At the r2SCAN+rVV10 level, the francium antimonide FrSb (P2₁2₁2₁, orthorhombic) shows a nearest neighbours (Sb–Sb) of 2.86 Å and a nearest neighbours (Fr–Sb) of 3.85 Å. According to r2SCAN+rVV10, BaAgTaS4 (P21/m) has a distance to the next valence band of 0.00 eV.